Computed values

LAK on r2SCAN geometries run on low-density amorphous structure of InGaZnO4 at 5.24 grams per cubic centimetre, In atom (bonded to 4 O; 2.85 Å from the defect) at interstitial H (charge -1; as a hydroxyl; nearest metals Zn at 2.5 Å, In at 2.7 Å, In at 2.9 Å, Zn at 3.0 Å and In at 3.4 Å) (remark: such values missed their lab check, which had only other elements; a learned potential made the glass; the structure isn't a minimum in HSE06; it may ionize in a larger cell; metals trap two of the electrons, and in HSE06 such forms are almost never as stable as charge +1; the sign means little, as η is near 1) finished: ¹¹⁵In NMR quadrupolar coupling parameter C_Q = -203 MHz
rev-vdW-DF2 run on SiFI3(ads) → SiI3(ads) + F(ads) on Ni-terminated δ-Ni2Si(100) (axes b < a < c) (remark: not checked against measurements) finished: energy change of the surface reaction, each species adsorbed on its own = -0.69 eV
transition-state theory on r2SCAN+rVV10 run on α-cristobalite SiO2(101) with a surface F concentration of 4.9 × 10¹⁴ atoms/cm², etch step (*O)3SiF + HF(g) + H2O(g) → (*O)2SiF2 + *OH + H2O(g) (HF breaking the Si-O back bond, with H2O as the proton's relay), 1.63 nm² cell (remark: this method missed its lab check on barriers; a lower path may exist) finished: log10 k (k in s⁻¹, reaction from the adsorbed state, 25 °C) = -4.4, log10 k (k in s⁻¹, reaction from the adsorbed state, 250 °C) = 2.1, log10 k (k in s⁻¹, reaction from the adsorbed state, 600 °C) = 5.5
ωB97M-V//ωB97X-D3(BJ) run on dissociative electron attachment to gas-phase TaO(OH)3 forming OH⁻ and TaO(OH)2 (remark: not checked against measurements) finished: thermodynamic threshold energy at 0 K = 3.78 eV